DFT results

[r²SCAN] B2 W₀.₅Mo₀.₅ (space group Pm-3m, no. 221) (remark: without LO-TO splitting): top zone-centre optical mode = 187 1/cm